Computed values

With r2SCAN on r2SCAN+rVV10 geometries, we obtain for reacted SiCl2 (split into ClSi (on W) and Cl (on W)) on bare W(110) surface (areal coverage of 0.88 per square nanometer) (remark: other products may be lower) a work function of the adsorbate-covered surface of 4.98 eV.

Calculations on the adsorbed product of the step MoCl5 → MoCl4* + Cl* on bare Cu(110) surface (areal coverage of 0.93 per square nanometer) with r2SCAN on r2SCAN+rVV10 geometries (remark: the product may have lower forms) yield a work function of the adsorbate-covered surface of 5.06 eV.

With r2SCAN on r2SCAN+rVV10 geometries, we obtain for reacted WOCl4 (split into Cl3OW (on Ir and O) and Cl (on Ir)) on Ir(111), with a quarter layer of O in fcc hollows (2×2) (coverage 0.98 per nm²) (remark: other products may be lower) a work function of the adsorbate-covered surface of 5.80 eV.